rev-vdW-DF2 predicts that WO2Cl* → WO2* + Cl* on O-precovered, Si-terminated tetragonal WSi2(112) (12.9 O/nm²) (simulation cell of 1.24 nm² in the surface plane) (remark: this method missed its lab check on clean surfaces' barriers; the surface itself rearranges; the layer rearranges into a higher form than its reference, and a lower one may exist; the saddle has no imaginary mode on a rigid slab; may include a further rebuilding of the surface) has an activation barrier from the adsorbed reactant of 0.35 eV and a reverse activation barrier from the separately adsorbed products of 0.23 eV.